Computed values

Task: estimate the r²SCAN result for Si<sub>2</sub>As<sub>2</sub>O<sub>7</sub> (P-1).
Answer: electronic band gap at the r2SCAN level without SOC 5.09 eV

Task: estimate the r²SCAN result for C<sub>18</sub>H<sub>10</sub>S<sub>2</sub> (P2<sub>1</sub>/c).
Answer: electronic band gap at the r2SCAN level without SOC 2.38 eV

Task: estimate the r²SCAN result for Sr2Sb3 (P21/c).
Answer: electronic band gap at the r2SCAN level without SOC 0.34 eV

Task: estimate the r²SCAN result for CuK<sub>2</sub>P<sub>3</sub>S<sub>9</sub> (P2<sub>1</sub>/c).
Answer: electronic band gap at the r2SCAN level without SOC 2.04 eV